Crystal	Symmetry	System	Theory	Result
orthorhombic Al₂Ga₂InP₅	Imm2, orthorhombic	-	DFT (LDA)	direction-averaged hole mass mh (harmonic mean) 0.388 m_0
rhombohedral Mn₂NiO₆Sn	R3, rhombohedral	biaxially strained by +3% in the (0001) plane, cell otherwise fixed	MS2	magnetic moment per atom 0.6 μ_B/atom
cubic In₄MgO₈Zn	F-43m, cubic	-	DFT-PBEsol	average volume per atom 13 Å³/atom
rhombohedral CaNTe₃	R-3, rhombohedral	-	DFT-r2SCAN	average DOS within approximately ±0.2 eV of the Fermi level 0.240 states/eV per atom